{"compound": "gas-phase dissociative electron attachment e⁻ + SnMe(SiH3) → Sn(SiH3) + CH3⁻", "method": "CCSD(T)//ωB97X-D3(BJ)", "remark": "not checked against measurements", "0 K thermochemical limit for the reaction [eV]": 2.22}
{"compound": "single W atom on S-deficient freestanding monolayer 1T-PtS2, one S atom removed from the top surface", "method": "r²SCAN+rVV10", "remark": "this method missed its lab check; a lower state that displaces an atom of the sheet isn't counted", "E_bind at the most favourable binding site, free-atom reference, positive when bound [eV]": 5.83, "E_f at the lowest-energy site (μ_W = bulk W) [eV]": 2.53}
{"compound": "I atom transfer from adsorbed WOI2 to the Si-terminated (112) surface of tetragonal WSi2, leaving WOI*", "method": "harmonic transition-state theory on optB88-vdW//rev-vdW-DF2", "remark": "the same calculation in rev-vdW-DF2 missed its lab check on barriers; the surface itself rearranges; no saddle, as the path falls straight to the products", "log10 k_fwd (s⁻¹) at 200 °C": 13.0, "log10 k_fwd (s⁻¹) at 300 °C": 13.1, "log10 k_fwd (s⁻¹) at 400 °C": 13.1}
{"compound": "cubic In2O3 (Ia-3) doped with 1.9×10²¹ cm⁻³ Hf (6.25% of the In sites)", "system": "neutral dopant in a periodic supercell, site coordinated by 6 O, undoped r2SCAN lattice parameters, site symmetry 2, without SOC", "method": "TASK on r²SCAN geometries", "remark": "not checked against measurements; another form is close in energy, and other methods may prefer it", "Fermi energy above the conduction band edge for jellium doping of the pure host to the same electron density [eV]": 1.611}